Computed values

Q: What does DFT (PBE) give for Heusler Ru$_2$FeSi (remark: doubtful)?
A: The density of electronic states g(E) within roughly 0.2 eV on either side of the Fermi level is 0.660 states/eV per atom and the near-E$_F$ spin polarization is 52.48 %.

Q: What does DFT (PBE) give for ordered Ge$_{0.9375}$Si$_{0.0625}$ (P3m1, trigonal) (+1.2% isotropic strain within the (0001) plane)?
A: The atomic volume is 24.2 A^3/atom.

Task: estimate the DFT-LDA result for ordered Ta$_{0.5}$Nb$_{0.5}$As$_{0.5}$P$_{0.5}$ (Imm2, orthorhombic).
Answer: density of electronic states g(E) within roughly 0.2 eV on either side of the Fermi level 0.162 states/eV per atom

Q: What does DFT (PBE) give for AlSc$_3$O$_6$ (R3, rhombohedral) (uniaxially strained by +1.5% along [0001])?
A: The strain-induced change in total energy is 1.543 meV/atom and the axial stress under uniaxial loading (tensile positive) is 3.159 GPa.

Task: estimate the PET-MAD-S 1.6 (machine-learned potential) result for Y3Ga2Al3N8 (P3m1).
Answer: formation energy per atom -1.23 eV atom⁻¹

Task: estimate the MACE-MPA-0 (machine-learned potential) result for Lu$_2$SbBi (R$\bar{3}$m, rhombohedral).
Answer: wavenumber of the lowest-lying optical phonon at the Brillouin zone centre (negative if imaginary) 82.61 1/cm

Q: What does B3LYP give for ε-bismuth oxide?
A: The calculated electronic band gap is 3.76 eV.
Measurements on Bi2O3 (P21/c) find a band gap of 2.8 eV (approximate).

Task: estimate the BLYP result for Fe$_3$Cu$_3$Sb$_2$ (P$\bar{4}$m2, tetragonal) (remark: doubtful: it includes the strain energy of another functional's geometry).
Answer: formation energy per atom 0.35 eV atom⁻¹

Task: estimate the r2SCAN+D3(BJ) result for SiBr$_3$ (hexabromodisilane) (C2/m, monoclinic) (sheared by +1.12% between the [100] and [010] axes) (remark: without LO-TO splitting).
Answer: maximum zone-center phonon frequency (no LO-TO splitting) 554 1/cm

Task: estimate the LAK result for Pb3ZrTi2O9 (Cmmm) (remark: doubtful: it includes the strain energy of another functional's geometry).
Answer: formation energy per atom -2.69 eV atom⁻¹

Task: estimate the r2SCAN meta-GGA result for ScGaO$_3$ (Cm, monoclinic) (remark: doubtful: it includes the strain energy of another functional's geometry).
Answer: formation energy per atom -2.88 eV atom⁻¹

Q: What does PET-OMat-S (machine-learned potential) give for Sn$_2$Al (I4/mmm, tetragonal)?
A: The atomic volume is 24.3 A^3/atom.